Calculated properties

Q: What does PBEsol give for NaInO2 (R-3m) (-2.4% [1-100] uniaxial strain)?
A: The strain energy per atom is 4.324 meV atom⁻¹ and the longitudinal stress in uniaxial tension (+) or compression (−) is -4.663 GPa.

Task: estimate the PBEsol result for Zn6STe5 (P3m1) (+1.5% biaxial strain parallel to (10-10)).
Answer: strain energy per atom 3.371 meV atom⁻¹ and mean biaxial stress (tension positive) 1.428 GPa

Q: What does MACE-MPA-0 (machine-learned potential) give for MoFe2Pt3 (P4/mmm) (-2.4% biaxial strain in the (001) plane)?
A: The strain energy per atom is 22.66 meV atom⁻¹ and the mean biaxial stress (tension positive) is -10.97 GPa.

Q: What does SevenNet-l3i5 (machine-learned potential) give for CaSbO3 (R-3) (applied [11-20]–[0001] shear of +4.5%)?
A: The strain energy per atom is 4.608 meV atom⁻¹ and the shear component of the stress tensor is 2.316 GPa.

Q: What does r²SCAN give for CdHgZn2Te4 (Cm) (+1% biaxial strain parallel to (001))?
A: The strain energy per atom is 1.240 meV atom⁻¹ and the mean biaxial stress (tension positive) is 0.637 GPa.

Task: estimate the r²SCAN result for Mn4N (Pm-3m) (-0.8% [111] uniaxial strain) (remark: doubtful).
Answer: strain energy per atom 0.381 meV atom⁻¹ and longitudinal stress in uniaxial tension (+) or compression (−) -1.373 GPa

Task: estimate the N12 result for Bi3As5Te6 (Pm) (-1% biaxial strain parallel to (001)).
Answer: strain energy per atom 1.214 meV atom⁻¹ and mean biaxial stress (tension positive) -0.628 GPa

Task: estimate the PBEsol result for In3PAsSb (Pm) (under biaxial strain of +2% in the (001) plane, other dimensions fixed).
Answer: strain energy per atom 8.820 meV atom⁻¹ and mean biaxial stress (tension positive) 2.323 GPa